Simulation summary

According to DFT (PBEsol), Au3In2GaSb2 (Pmm2) (remark: doubtful: it includes the strain energy of another functional's geometry) has an energy of mixing from Au3In3Sb2 and Au3Ga3Sb2 in the Pmm2 structure of 5.717 meV/atom.